DFT results

[r2SCAN+D3(BJ)] Cd5OS4 [I-4m2, no. 119]: volume = 23 Å³ per atom
[SevenNet-l3i5+D3(BJ) (machine-learned potential)] MgZn5STe2Se3 [Pm, no. 6]: volume = 25 Å³ per atom